Calculated properties

With DFT-r2SCAN, we obtain for the (01-15) surface of ScCsSe2 [R3m] a specific surface energy of 0.3 J/m2.
Calculations on the (01-1) surface of ReTa2IrBi12O28 [P1] with DFT-r2SCAN yield a specific surface energy of 0.6 J/m2.
Calculations on the (103) surface of Cd2SiAs2Br2 [I-42d] with r²SCAN+rVV10 (remark: perhaps lowered by a distortion) yield a specific surface energy of 0.5 J/m2.
With DFT-r2SCAN, we obtain for the (110) surface of Ni4YAs2 [P42/mnm] (no spin) a specific surface energy of 1.5 J/m2.
Calculations on the (102) surface of AgAlTe2 [I-42d] with r²SCAN+rVV10 yield a specific surface energy of 0.5 J/m2.
Calculations on the (001) surface of GdIn6GaSe20 [P1] with r²SCAN+rVV10 yield a specific surface energy of 0.2 J/m2.
With DFT-r2SCAN, we obtain for the (001) surface of Rh4Mg8Ca2Na [I4/mmm] a specific surface energy of 0.9 J/m2.
With DFT-r2SCAN, we obtain for the (001) surface of Hg3Ta13Hf2 [Cmm2] a specific surface energy of 0.8 J/m2.
With r²SCAN+rVV10, we obtain for the (110) surface of ZrNbTe8 [P4/mcc] a specific surface energy of 0.4 J/m2.
Calculations on the (010) surface of Y5Ge4 [Cmce] with DFT-r2SCAN yield a specific surface energy of 1.2 J/m2.
Calculations on the (01-1) surface of Al2Ga2CuLi3Ge8N16 [P1] with DFT-r2SCAN (remark: may be polar) yield a specific surface energy of 1.8 J/m2.
With DFT-r2SCAN, we obtain for the (010) surface of NaRh2O4 [Pmmn] a specific surface energy of 0.5 J/m2.